DFT results

* amorphous multicomponent oxide with In, Ga and Zn cations in a mole ratio of 4:2:3, O atom (of a hydroxyl; neighbours In at 2.23 Å (which has 5 O), In at 2.26 Å (6 O), In at 2.31 Å (5 O); H at 0.995 Å; 1.0 Å from the defect) at interstitial H (charge +1; as a hydroxyl; nearest metals In at 2.6 Å, In at 2.6 Å, In at 2.7 Å, Ga at 2.8 Å and In at 3.0 Å): r2SCAN ΔSCF (remark: a learned potential made the glass; without the cell's charged background, about 0.2 eV higher per unit of positive charge) core-level O 1s binding-energy shift (relative to its element's mean in the defect-free film) 1.43 eV
* am-InGaZnO₄, Zn atom (bonded to 4 O; to 5 O without the defect; 2.67 Å from the defect) at an O vacancy (charge 0; the missing O was bonded to 2 Ga and 1 Zn; nearest metals Ga at 2.3 Å, Zn at 2.7 Å, Ga at 3.1 Å, Ga at 3.2 Å and Zn at 3.5 Å): LAK on r2SCAN geometries (remark: such values missed their lab check; a learned potential made the glass; includes a lasting rearrangement of the glass) quadrupole coupling C_Q of ⁶⁷Zn -26.6 MHz
* splitting of surface-bound SiH₄ into surface-bound SiH₃ and one hydrogen adatom on the Si termination of C54-TiSi₂(111) precovered with CH₃CH(CH₃)O at an areal density of 4.4 nm⁻², cell cross-section 1.36 nm^2: optB88-vdW//rev-vdW-DF2 (remark: the same calculation in rev-vdW-DF2 missed its lab check on clean surfaces' barriers; the surface itself rearranges; an adsorbed state may be short-lived; the layer has a lower arrangement that the search missed; counts from the reactant's rearranged layer; the top may be too high, as its layer is in a higher form than the reactant's; the search may have missed a lower arrangement of the layer) reverse activation barrier from the separately adsorbed products 0.70 eV
* SiMeCl3 adsorbed on amorphous SiO2 with 4.1 OH per nm², molecular adsorption, coverage 0.69 nm⁻²: HSE06-D3//r2SCAN+rVV10 (remark: the same calculation in r2SCAN+rVV10 missed its lab check; one small patch, and a learned potential made the glass; the surface is metastable, as it has a lower form) adsorption energy (negative if bound) -0.86 eV
* isolated neutral Ag–Te atom pair, lowest electronic state found, unrestricted calculation: scalar-relativistic LDA (remark: unlike r2SCAN's) net number of unpaired spins (0.35 Å apart) 1
* amorphous multicomponent oxide with In, Ga and Zn cations in a mole ratio of 2:1:1, O atom (neighbours Ga at 1.88 Å (which has 3 O), Zn at 2.06 Å (4 O), Zn at 2.09 Å (4 O), In at 2.30 Å (5 O); 2.35 Å from the defect) at an O vacancy (charge +1; the missing O was bonded to 1 In, 1 Ga and 1 Zn; nearest metals Ga at 1.7 Å, In at 1.9 Å, Zn at 2.0 Å, Ga at 3.2 Å and Zn at 3.5 Å): LAK on r2SCAN geometries (remark: not checked against measurements; a learned potential made the glass; this form is never the stable one in HSE06) isotropic ¹⁷O hyperfine coupling -67.9 MHz, principal ¹⁷O hyperfine value (smallest in size) -55.2 MHz, principal ¹⁷O hyperfine value (middle in size) -55.6 MHz, principal ¹⁷O hyperfine value (largest in size) -93.0 MHz
* polar orthorhombic (Pca21) HfO2 with Sn on 12.5% of the cation sites, stress-free, one quasi-random Hf28Sn4O64 cell: r2SCAN+rVV10 (remark: not checked against measurements) Hill bulk modulus 198 GPa, Hill shear modulus 114 GPa
* amorphous oxide of In and Zn in the atomic ratio 5:1, In atom (bonded to 5 O at 2.05 to 2.18 Å), melt-quench model no. 2, without defects: r2SCAN with semicore states (remark: such values missed their lab check, which had only other elements; a learned potential made the glass) quadrupole coupling C_Q of ¹¹⁵In 218 MHz
* NbPd₂ (space group Immm): r2SCAN meta-GGA (remark: not checked against measurements) share of the Fermi surface area (open sheets) 100 %
* AlEt3 adsorbed on bare rutile SnO2(110), coverage 0.78 per nm², reacted: split into AlC2H5 (on O) and C4H10 (unbound), 2 Al-C bonds opened and 1 C-C bond formed: RPBE-D3//r2SCAN+rVV10 (remark: not checked against measurements; electrons probably enter the slab's conduction band, so it's sensitive to the cell and method; depends on the slab's thickness; counts from the monomer, though the vapour can be largely dimers; other products may be lower) reactive adsorption energy from the gas (negative if exothermic) -4.54 eV
* W(110) (clean surface), C atom (bonded to H, N and C) of intact adsorbed pyridine, areal coverage of 0.88 per square nanometer: r2SCAN ΔSCF on r2SCAN+rVV10 geometries (remark: not checked against measurements) core-level C 1s binding-energy shift (relative to C bonded to H, N and C in gaseous pyridine, after adding the adsorbate-free surface's work function) -1.25 eV, initial-state part of the C 1s shift (relative to C bonded to H, N and C in gaseous pyridine, after adding the adsorbate-free surface's work function) 1.85 eV, final-state (screening) part of the C 1s shift (relative to C bonded to H, N and C in gaseous pyridine, after adding the adsorbate-free surface's work function) -3.10 eV
* Co(C₂H₅)Cl* → CoCl* + C₂H₅* on Al/Co-terminated CoAl(110): RPBE//rev-vdW-DF2 (remark: this method puts whole depositions too far uphill; the program warned about an electronic state) reaction energy (each species adsorbed separately) -0.31 eV
* nickel monosilicide (space group Pnma), structure type MnP, b < a < c, shear plane (001), shear direction [010], all other σij = 0: r2SCAN meta-GGA shortest Ni-Ni distance (among the unstrained crystal's neighbours, at the highest stress) 2.61 Å, longest Ni-Ni distance (among the unstrained crystal's neighbours, at the highest stress) 2.96 Å, shortest Si-Si distance (among the unstrained crystal's neighbours, at the highest stress) 2.55 Å, longest Si-Si distance (among the unstrained crystal's neighbours, at the highest stress) 2.77 Å, shortest Ni-Si distance (among the unstrained crystal's neighbours, at the highest stress) 2.27 Å, longest Ni-Si distance (among the unstrained crystal's neighbours, at the highest stress) 2.42 Å
* reaction of [NbOF₄(H₂O)]⁻ with HF in water to give [NbF₅(OH)]⁻ and H₂O: ωB97M-V/C-PCM//B3LYP-D4 with no outer waters (remark: not checked against measurements, and ωB97M-V/SMD's mean absolute error on binding constants is 8.1 log units) log10 of the equilibrium constant at 25 °C 3.5
* hexagonal wurtzite Al₀.₆₇Sc₀.₃₃N(0001) slab between the Ti-terminated (111) surfaces of two TiN electrodes shorted together, 12-cation-layer film, minority cations ordered in zigzag chains, NaCl-type TiN electrodes strained to the film's lattice, monodomain, sharp interfaces: RPBE on r2SCAN+rVV10 geometries (remark: the same calculation in r2SCAN+rVV10 missed its lab check; the electrode is strained by up to 5.6%; includes any change in the interface's bonding) change in the electron barrier on polarization switching (pointing away from the electrode minus toward it) -0.99 eV
* ceric oxide (space group Fm-3m), cubic fluorite phase, [110] tensile loading, zero lateral and shear stresses: HSE06 on r2SCAN geometries (remark: the same calculation in r2SCAN missed its lab check; in r2SCAN an instability sets in before the peak) ideal tensile strength (estimated at r2SCAN's peak strain) 18.2 GPa